Computed values

Crystal, Space group, System, Method, Remark, Result
Cu2O, Pn-3m, Zn on Cu's site, DFT-HSE06, -, "zero-phonon line (ZPL) for hole capture at q = 0 1.35 eV; lattice relaxation energy for hole capture by the 0 charge state 0.29 eV; mean phonon energy of the q → q + 1 hole-capture transition with q = 0 43 meV; classical barrier for nonradiative hole capture in charge state 0 0.98 eV; free-to-bound emission peak (radiative hole capture, initial q = 0) 1.06 eV; photoluminescence linewidth at 300 K for recombination of a valence-band hole with the defect in charge state 0 0.32 eV"
AgZn2GaO4, #121, Mg_Ga, r2SCAN with HSE06 band edges, further charges may be stable, "zero-phonon line (ZPL) for electron capture at q = 0 0.73 eV; Franck-Condon shift dFC for capture of an electron by a center of charge 0 0.64 eV; ⟨ħω⟩ (e⁻ capture, initial q = 0) 53 meV; HR factor S, lower limit (e⁻ capture, charge state 0) 12.0; classical ΔEb for nonradiative electron capture at charge 0 0.00 eV"
Ba4Bi2O, #107, "V_Bi, 2a (0, 0, 0.53)", r2SCAN+rVV10 with HSE06 band edges, -, zero-phonon line (ZPL) for hole capture at q = +1 0.62 eV; lattice relaxation energy for hole capture by the +1 charge state 0.43 eV; mean phonon energy of the q → q + 1 hole-capture transition with q = +1 14 meV; lower bound on the HR factor for hole capture at charge +1 30.3; classical barrier for nonradiative hole capture in charge state +1 0.02 eV
Sr2ZnO3, #62, O_i, r2SCAN with HSE06 band edges, further charges may be stable, "zero-phonon line (ZPL) for hole capture at q = -2 2.67 eV; lattice relaxation energy for hole capture by the -2 charge state 1.04 eV; mean phonon energy of the q → q + 1 hole-capture transition with q = -2 38 meV; lower bound on the HR factor for hole capture at charge -2 27.4; classical barrier for nonradiative hole capture in charge state -2 0.64 eV; free-to-bound emission peak (radiative hole capture, initial q = -2) 1.63 eV"
ordered CuAlSe0.5S1.5, #5, Mg_Cu, r2SCAN with HSE06 band edges, -, "zero-phonon line (ZPL) for hole capture at q = -1 2.08 eV; lattice relaxation energy for hole capture by the -1 charge state 0.63 eV; mean phonon energy of the q → q + 1 hole-capture transition with q = -1 32 meV; classical barrier for nonradiative hole capture in charge state -1 0.83 eV; free-to-bound emission peak (radiative hole capture, initial q = -1) 1.45 eV; photoluminescence linewidth at 300 K for recombination of a valence-band hole with the defect in charge state -1 0.45 eV"
Ca3WO6, P21/c, "N on O's site, site 4e at 0.26 0.73 0.43", r2SCAN with HSE06 band edges, -, "zero-phonon line (ZPL) for electron capture at q = 0 2.78 eV; Franck-Condon shift dFC for capture of an electron by a center of charge 0 1.55 eV; ⟨ħω⟩ (e⁻ capture, initial q = 0) 52 meV; HR factor S, lower limit (e⁻ capture, charge state 0) 29.7; classical ΔEb for nonradiative electron capture at charge 0 0.25 eV; PL band maximum ħω_max for radiative capture of a CBM electron in charge state 0 1.23 eV"
2H-WS2, #194, H_S, r2SCAN+rVV10 with HSE06 band edges, -, "zero-phonon line (ZPL) for hole capture at q = -1 1.01 eV; lattice relaxation energy for hole capture by the -1 charge state 0.16 eV; mean phonon energy of the q → q + 1 hole-capture transition with q = -1 58 meV; lower bound on the HR factor for hole capture at charge -1 2.7; classical barrier for nonradiative hole capture in charge state -1 1.17 eV; free-to-bound emission peak (radiative hole capture, initial q = -1) 0.86 eV"
ZnAlSbTe, #160, Te_Sb, r2SCAN+rVV10 with HSE06 band edges, -, "zero-phonon line (ZPL) for hole capture at q = -1 1.46 eV; lattice relaxation energy for hole capture by the -1 charge state 0.28 eV; mean phonon energy of the q → q + 1 hole-capture transition with q = -1 18 meV; lower bound on the HR factor for hole capture at charge -1 15.2; classical barrier for nonradiative hole capture in charge state -1 1.26 eV; free-to-bound emission peak (radiative hole capture, initial q = -1) 1.19 eV"